{"compound": "trigonal Bi2SeS2", "space_group": "P3m1", "method": "r2SCAN+D4", "total magnetic moment per atom [μ_B/atom]": 0.0}